DFT results

- Y6CN2O3 (space group C2/m): AM05 (remark: doubtful: it includes the strain energy of another functional's geometry) energy relative to the composition-weighted average of Y2NO and Y2CO in their R-3m forms -30.19 meV atom⁻¹